hexagonal tungsten nitride (WN) (space group P63/mmc, #194) by AM05 -> D(E) averaged from about 0.2 eV below to about 0.2 eV above EF 0.396 states/eV per atom, average Fermi velocity 8.053 10⁵ m/s
tetragonal strontium titanium niobium selenide (Sr2TiNbSe6) (space group P4/mmm, #123) by LAK (remark: doubtful) -> D(E) averaged from about 0.2 eV below to about 0.2 eV above EF 0.309 states/eV per atom
tetragonal intermetallic ScNbSn4 (space group I422, #97), +1.5% biaxial strain in the (110) plane by optB88-vdW -> D(E) averaged from about 0.2 eV below to about 0.2 eV above EF 0.750 states/eV per atom
PdNiSi2 (space group P21/m) by LDA -> D(E) averaged from about 0.2 eV below to about 0.2 eV above EF 0.310 states/eV per atom
tetragonal lanthanum cobalt silver silicide (LaCoAgSi2) (space group I-4m2, #119) by PBEsol -> D(E) averaged from about 0.2 eV below to about 0.2 eV above EF 0.736 states/eV per atom, spin polarisation near the Fermi level -41.30 %, maximum site-projected spin moment 0.922 μ_B
hexagonal Eu3PBi (space group P-6m2, #187), on the lattice of Ba3PBi by PBE -> D(E) averaged from about 0.2 eV below to about 0.2 eV above EF 0.845 states/eV per atom, spin polarisation near the Fermi level 94.70 %, maximum site-projected spin moment 6.853 μ_B
trigonal Ga3AlAsSb3 (space group P3m1, #156), -1% biaxial strain in the (10-10) plane by PBE -> D(E) averaged from about 0.2 eV below to about 0.2 eV above EF 0.039 states/eV per atom, total energy per atom referenced to zero strain 2.022 meV atom⁻¹, avg. in-plane stress (+ = tension) -1.083 GPa
rock-salt VN (space group Fm-3m) by LDA -> D(E) averaged from about 0.2 eV below to about 0.2 eV above EF 0.840 states/eV per atom
trigonal Zr3CN2 (space group P-3m1, #164), -2% biaxial strain in the (0001) plane by PBE -> D(E) averaged from about 0.2 eV below to about 0.2 eV above EF 0.287 states/eV per atom
orthorhombic GaAlNP (space group Pmm2, #25) by BLYP (remark: doubtful) -> D(E) averaged from about 0.2 eV below to about 0.2 eV above EF 0.026 states/eV per atom
tetragonal Th2SbN2 (space group I4/mmm, #139), -1% biaxial strain in the (001) plane by r2SCAN+SOC -> D(E) averaged from about 0.2 eV below to about 0.2 eV above EF 0.190 states/eV per atom, total energy per atom referenced to zero strain 2.806 meV atom⁻¹, avg. in-plane stress (+ = tension) -2.013 GPa
orthorhombic nickel boride (NiB) (space group Pnma, #62) by r2SCAN -> D(E) averaged from about 0.2 eV below to about 0.2 eV above EF 0.366 states/eV per atom, Tm 1284 K [experiment: NiB (Cmcm): melting point = 1035 °C]